Computed values

Calculations on GaBNP (P6̄m2, hexagonal) ((0001) plane strained biaxially by +0.5%) with PBE+D3(BJ) yield an electron effective mass m* of 0.23 mₑ.